Calculated properties

* amorphous 4:1:1 indium-gallium-zinc oxide, In atom (with a share of the trapped electrons; neighbours O at 2.15, 2.20, 2.25 and 2.29 Å; nearest metal In at 2.90 Å; 2.04 Å from the defect) at an O vacancy holding one H (charge -1; as H on metal; the missing O was bonded to 4 In; nearest metals In at 1.6 Å, In at 2.0 Å, In at 2.3 Å, In at 2.7 Å and In at 3.8 Å): r²SCAN (remark: not checked against measurements; a learned potential made the glass; it may ionize in a larger cell; metals trap two of the electrons, and in HSE06 such forms are almost never as stable as charge +1; without the cell's charged background, about 0.2 eV higher per unit of positive charge; with the core hole its sign may differ) initial-state indium 1s core-electron binding energy minus its mean value in the film without defects 0.32 eV, In 1s BE shift (initial state only, same atom, defective minus pristine) 0.24 eV
* amorphous 1:2:1 indium-gallium-zinc oxide, In atom (bonded to 6 O; 2.84 Å from the defect) at interstitial H (charge +1; as a hydroxyl; nearest metals In at 2.6 Å, Zn at 2.7 Å, In at 2.8 Å, Zn at 2.9 Å and In at 3.0 Å): r²SCAN (remark: not checked against measurements; a learned potential made the glass; without the cell's charged background, about 0.2 eV higher per unit of positive charge; with the core hole its sign may differ) initial-state indium 1s core-electron binding energy minus its mean value in the film without defects -0.17 eV, In 1s BE shift (initial state only, same atom, defective minus pristine) 0.20 eV
* amorphous In-Ga-Zn oxide (In:Ga:Zn = 2:1:2), In atom (bonded to 6 O; 3.68 Å from the defect) at an O vacancy holding one H (charge +1; as H on metal; the missing O was bonded to 2 In and 1 Ga; nearest metals In at 2.0 Å, Ga at 2.0 Å, In at 2.1 Å, Ga at 3.2 Å and Zn at 3.6 Å): r²SCAN (remark: not checked against measurements; a learned potential made the glass; includes a lasting rearrangement of the glass; without the cell's charged background, about 0.2 eV higher per unit of positive charge; with the core hole its sign may differ) initial-state indium 1s core-electron binding energy minus its mean value in the film without defects 0.10 eV, In 1s BE shift (initial state only, same atom, defective minus pristine) 0.05 eV
* amorphous ternary oxide containing indium and gallium in a mole ratio of 3 to 1, In atom (bonded to 4 O; 2.73 Å from the defect) at an O vacancy holding two H (charge +2; as one H on metal and a hydroxyl; the missing O was bonded to 3 In and 1 Ga; nearest metals Ga at 2.0 Å, In at 2.1 Å, In at 2.2 Å, In at 2.4 Å and In at 3.6 Å): r²SCAN (remark: not checked against measurements; a learned potential made the glass; without the cell's charged background, about 0.2 eV higher per unit of positive charge; with the core hole its sign may differ) initial-state indium 1s core-electron binding energy minus its mean value in the film without defects 0.39 eV, In 1s BE shift (initial state only, same atom, defective minus pristine) 0.18 eV